Computed values

Ru (space group P63/mmc, hexagonal), Al-P pair (Al on Ru's site and P on Ru's site), 96-site supercell, 2.95 Å apart, on lattice sites 2.71 Å apart, sharing 3 host neighbours by RPBE on rescaled r2SCAN geometries (remark: the same calculation in r2SCAN missed its lab check on indium's pairs in Cu and Ag; the interaction reaches far, so further shells and periodic images may matter; may not be converged with the k-mesh) => binding energy (positive for attraction) 0.005 eV
N on O's site in amorphous Ga-Zn oxide (Ga:Zn = 1:2), mean over sites by DD-PBE0 (remark: a learned potential made the glass; not checked against measurements, and a related check on crystals missed) => charge-state transition level (+/-) under the CBM 1.77 eV, charge-state transition level (+/-) referenced to the VBM 2.21 eV
Al-site Zn near the a-Al2O3/a-InGa3Zn2O8 interface, 0.2 Å into the amorphous Al2O3 from interface 2, at a site bonded to 4 O by r²SCAN (remark: one site in one model; a metastable level in HSE06; the glass itself may hold the carrier; involves a charge at which the stack's own anions bond to each other; the same calculation in HSE06 missed its lab check) => E(+1/0) − EV, with EV of amorphous InGa3Zn2O8 0.35 eV
α-cristobalite SiO2(101) with 4.9 single silanols per nm², reaction O-WCl3(OH)* + H2O → O-WCl2(OH)2* + HCl (co-reactant's ligand exchange; following O-H* + WCl5 → O-WCl4* + HCl and then O-WCl4* + H2O → O-WCl3(OH)* + HCl; the grafted W is bonded to one O and one OH of the surface), 1.63 nm² cell by r2SCAN+rVV10 => zero-point vibrational contribution to the activation energy out of the adsorbed precursor state -0.10 eV, ΔE_ZPE of the TS with respect to the separated reactants 0.01 eV, zero-point vibrational energy (ZPVE) correction to the adsorption energy of the reactant before it reacts 0.10 eV, zero-point vibrational energy (ZPVE) correction to the reaction energy between separated reactants and separated products -0.06 eV
amorphous Ga-Zn oxide (Ga:Zn = 2:1), O atom (bonded to 2 Ga and 1 Zn at 1.84 to 2.00 Å), defect-free, quenched sample 5 by HSE06 on r2SCAN geometries (remark: such values missed their lab check; a learned potential made the glass) => ¹⁷O QCC (C_Q) 5.37 MHz
reaction Mo(HN(CH3)2)(N(CH3)2)3N* → Mo(N(CH3)2)3N* + HN(CH3)2* on Mo/N-terminated β-Mo2N(001) by harmonic transition-state theory on RPBE//rev-vdW-DF2 (remark: only an estimate, as no saddle converged) => lg(k_fwd/s⁻¹) at 200 °C 9.5, lg(k_fwd/s⁻¹) at 300 °C 10.4, lg(k_fwd/s⁻¹) at 400 °C 11.1, log10 of the site-normalized backward rate constant in s⁻¹ at unit coverages, 300 °C -12.4
amorphous In-Ga-Zn oxide (In:Ga:Zn = 2:1:3), O atom (bonded to 3 In and 1 Zn; 2.59 Å from the defect) at interstitial H (charge -1; as H on metal; nearest metals In at 1.9 Å, In at 2.5 Å, In at 2.5 Å, Zn at 2.5 Å and Ga at 2.7 Å) by r²SCAN (remark: such values missed their lab check; a learned potential made the glass; usually not the lowest form at this charge) => ¹⁷O QCC (C_Q) 1.38 MHz, quadrupolar asymmetry parameter ηQ 0.75
pristine m-ZrO2(001), ordered monolayer of the phosphonic acid C18H39O3P (R-PO(OH)2 → RPO3H* + H*, R = octadecyl, H* on a surface anion), 3.73 molecules per nm², 1 per cell by optB88-vdW on rev-vdW-DF2 geometries (remark: this kind of calculation missed its lab check; such changes were mostly too negative; the surface may rebuild to a lower form; includes a rearrangement of the surface) => ΔWF upon coating (vacuum-level offset, band bending not included) -1.28 eV